At the a mean-field microkinetic model on rev-vdW-DF2 (worse than guessing on published processes) level, thermal Mo ALD on Mo(110) using MoH2(EtCp)2 followed by CH3CH(CH3)OH (doses: 10 Pa for 2 s then 100 Pa for 10 s, with 5 s purges) (remark: this model missed its lab check; the precursor already loosens a ligand as it lands; the model has no sink for the precursor's carbon, so any that stays limits growth; no growth of Mo, with solid C favoured; that may be false, as this functional puts deposition too far uphill) shows a net Mo growth per cycle at 100 °C of 0.00 atoms/nm², a net Mo growth per cycle at 300 °C of 0.00 atoms/nm² and a net Mo growth per cycle at 400 °C of 0.00 atoms/nm². According to a mean-field microkinetic model on RPBE//rev-vdW-DF2 (worse than guessing on published processes), the MoF5/SiH4 thermal ALD process for MoSi2 on Si-terminated hexagonal MoSi2(10-11) (doses: 10 Pa for 2 s then 100 Pa for 10 s, with 5 s purges) (remark: this model missed its lab check; some by-products' volatility is assumed; saturation is unsure, as dense layers rebuild the surface; self-limited growth, off the film's composition; the amount may depend on the film's assumed reach) has a net Mo growth per cycle at 300 °C of 3.0 atoms/nm² and a net Si growth per cycle at 300 °C of 1.4 atoms/nm². According to a mean-field microkinetic model on optB88-vdW//rev-vdW-DF2 (worse than guessing on published processes), thermal ALD of Mo3Si on Si-terminated Mo3Si(110) from Mo(CO)6, then SiH4 (doses: 10 Pa for 2 s then 100 Pa for 10 s, with 5 s purges) (remark: this model missed its lab check; growth from the precursor alone may be false; the model has no sink for the precursor's carbon, so any that stays limits growth; no growth of Mo3Si; that may be false, as this functional puts deposition too far uphill) has a net Mo growth per cycle at 400 °C of 0.044 atoms/nm² and a net Si growth per cycle at 400 °C of 0.089 atoms/nm².